Calculated properties

formula; symmetry; method; reflectance (450 nm) [%]; reflectance (550 nm) [%]; reflectance (633 nm) [%]; reflectance (650 nm) [%]
Ag5Al3; Pmm2, No. 25; r2SCAN meta-GGA; 71; 76; 80; 80